Q: What does rev-vdW-DF2//r2SCAN+rVV10 give for the reaction HBr(g) → Br(surface) + 1/2 H2(g) on initially bare Al(111), after adsorbing 4.8 Br per nm² (0.83 nm² cell) (remark: r2SCAN+rVV10 missed its lab check; a rebuilt layer, which a real surface needn't reach)?
A: The mean differential reaction energy over the range from zero to this coverage is -1.35 eV.

Task: estimate the r2SCAN+rVV10 result for the reaction Br(g) → Br(surface) on initially clean Cu(111) after adsorption of 4.6 Br atoms per nm² (0.66 nm² cell) (remark: this method missed its lab check).
Answer: mean differential reaction energy over the range from zero to this coverage -3.38 eV

Q: What does RPA@PBEsol//r2SCAN+rVV10 give for the reaction 1/2 F2(g) → F(surface) on initially bare Si0.5Ge0.5(100), with buckled dimers (p(2×2)), after adsorbing 16.3 F per nm² (1.23 nm² cell) (remark: r2SCAN+rVV10 missed its lab check on metals; a rebuilt layer, which a real surface needn't reach; one random arrangement of the alloy)?
A: The mean differential reaction energy over the range from zero to this coverage is -4.16 eV.

Q: What does rev-vdW-DF2//r2SCAN+rVV10 give for the reaction 1/2 S2(g) → S(surface) on initially clean Ru(0001) after adsorption of 4.0 S atoms per nm² (0.76 nm² cell) (remark: r2SCAN+rVV10 missed its lab check)?
A: The mean differential reaction energy over the range from zero to this coverage is -3.45 eV and the mean energy of reaction for raising the coverage from 1.3 per nm² to this value is -3.44 eV.

Q: What does r2SCAN+rVV10 give for the reaction HCl(g) → Cl(surface) + 1/2 H2(g) on rearranged form of bare C54-TiSi2(001), after adsorbing 5.1 Cl per nm² (1.57 nm² cell) (remark: not checked against measurements; a rebuilt layer, which a real surface needn't reach)?
A: The mean differential reaction energy over the range from zero to this coverage is -1.83 eV.

Task: estimate the RPBE//r2SCAN+rVV10 result for the reaction F(g) → F(surface) on single-layer MoS₂ with 5.7 adsorbed F atoms per nm² (1.40 nm² cell) (remark: not checked against measurements; a rebuilt layer, which a real surface needn't reach; its electronic state is in doubt).
Answer: mean differential reaction energy over the range from zero to this coverage -2.64 eV

Task: estimate the r2SCAN+rVV10 result for the reaction O(surface) + F2(g) → 2 F(surface) + 1/2 O2(g) on initially bare α-quartz SiO2(0001), closed by siloxane bridges, after replacing 4.9 O per nm² by 2 F each (1.44 nm² cell) (remark: not checked against measurements; a rebuilt layer, which a real surface needn't reach).
Answer: mean differential reaction energy over the range from zero to this coverage -4.81 eV

Task: estimate the rev-vdW-DF2//r2SCAN+rVV10 result for the reaction Cl(g) → Cl(surface) on β-Si₃N₄(101̄0) (clean starting surface, Cl(ads) surface density 13.6 nm⁻²) (1.32 nm² cell) (remark: not checked against measurements; a rebuilt layer, which a real surface needn't reach).
Answer: mean differential reaction energy over the range from zero to this coverage -2.32 eV

Q: What does HSE06//r2SCAN+rVV10 give for the reaction O(surface) + F2(g) → 2 F(surface) + 1/2 O2(g) on initially bare MgO(100), after replacing 2.8 O per nm² by 2 F each (1.41 nm² cell) (remark: not checked against measurements; a rebuilt layer, which a real surface needn't reach)?
A: The mean differential reaction energy over the range from zero to this coverage is -5.22 eV.

Task: estimate the RPBE//r2SCAN+rVV10 result for the reaction HCl(g) → Cl(surface) + 1/2 H2(g) on originally adsorbate-free Si(100) with buckled dimer rows in p(2×2) order, with 10.2 Cl nm⁻² added by adsorption (1.18 nm² cell) (remark: r2SCAN+rVV10 missed its lab check on metals; a rebuilt layer, which a real surface needn't reach).
Answer: mean differential reaction energy over the range from zero to this coverage -0.97 eV

Q: What does RPBE//r2SCAN+rVV10 give for the reaction 1/2 H2(g) → H(surface) on initially bare (111)-oriented bixbyite In₂O₃ after a surface uptake of 13.5 × 10¹⁴ H atoms/cm² (1.78 nm² cell) (remark: not checked against measurements; a rebuilt layer, which a real surface needn't reach; electrons probably enter the slab's conduction band, so it's sensitive to the cell and method)?
A: The mean differential reaction energy over the range from zero to this coverage is -0.07 eV and the mean energy of reaction for raising the coverage from 10.1 per nm² to this value is 0.55 eV.

Q: What does RPBE//r2SCAN+rVV10 give for the reaction HCl(g) → Cl(surface) + 1/2 H2(g) on initially clean W(110) after adsorption of 3.5 Cl atoms per nm² (0.85 nm² cell) (remark: r2SCAN+rVV10 missed its lab check)?
A: The mean differential reaction energy over the range from zero to this coverage is -1.44 eV.

Q: What does RPBE//r2SCAN+rVV10 give for the reaction H(g) → H(surface) on H-covered AlN(101̄0) at a coverage of 19.4 H atoms/nm², starting from the clean surface (0.93 nm² cell) (remark: not checked against measurements; a rebuilt layer, which a real surface needn't reach)?
A: The mean differential reaction energy over the range from zero to this coverage is -2.56 eV.

Q: What does r2SCAN+rVV10 give for the reaction O(surface) + 2 HBr(g) → 2 Br(surface) + H2O(g) on initially bare monoclinic HfO2(-111), after replacing 1.5 O per nm² by 2 Br each (1.31 nm² cell) (remark: not checked against measurements)?
A: The mean differential reaction energy over the range from zero to this coverage is -2.38 eV and the mean energy of reaction for raising the coverage from 0.8 per nm² to this value is -2.26 eV.

Task: estimate the RPBE//r2SCAN+rVV10 result for the reaction OH(surface) + HCl(g) → Cl(surface) + H2O(g) on hydroxylated α-Al2O3(0001), with 15.3 bridging OH per nm², after replacing 15.3 OH per nm² by Cl (1.37 nm² cell) (remark: not checked against measurements; a rebuilt layer, which a real surface needn't reach).
Answer: mean differential reaction energy over the range from zero to this coverage 0.28 eV and mean energy of reaction for raising the coverage from 10.2 per nm² to this value 0.74 eV

Task: estimate the HSE06//r2SCAN+rVV10 result for the reaction OH(surface) + HCl(g) → Cl(surface) + H2O(g) on slab of GaN(0001) passivated with OH on ¾ of its uppermost Ga atoms and H₂O on the remaining ¼, after one-for-one replacement of OH by Cl to a coverage of 1.0 Cl/nm² (1.05 nm² cell) (remark: not checked against measurements; the polar slab has an unscreened field; the starting surface has a lower form).
Answer: mean differential reaction energy over the range from zero to this coverage -0.62 eV